Simulation summary

Pd8Ga2P (C2/m)
functional: r²SCAN
bulk modulus B0: 163 GPa

Sc3NbO (Pm-3m, No. 221)
functional: r²SCAN
bulk modulus B0: 106 GPa

La2IrGe (P21/m, No. 11)
functional: r²SCAN
bulk modulus B0: 71 GPa

La3CoGe3 (C2/m, No. 12)
functional: r²SCAN
bulk modulus B0: 59 GPa

Pd3S4 (Fd-3m, No. 227)
functional: r²SCAN
bulk modulus B0: 114 GPa

Pr2Ti3O8Cl2 (Pbcn)
functional: r²SCAN
bulk modulus B0: 91 GPa

n = 3 Ruddlesden-Popper Ca4Ti3O10
functional: r²SCAN+rVV10
bulk modulus B0: 172 GPa

Ta4WGeB2 (I4/mcm, No. 140)
functional: r²SCAN
bulk modulus B0: 266 GPa

Nb5Si3 (pentaniobium trisilicide) (I4/mcm, No. 140)
functional: GGA-PBEsol
bulk modulus B0: 208 GPa

LiAlGeSe4 (I-4, No. 82)
functional: r²SCAN+rVV10
bulk modulus B0: 32 GPa

Ta3Zn2N (P4132, No. 213)
functional: r²SCAN
bulk modulus B0: 225 GPa

Ag2BeSnSe4 (I-42m)
functional: r²SCAN
bulk modulus B0: 56 GPa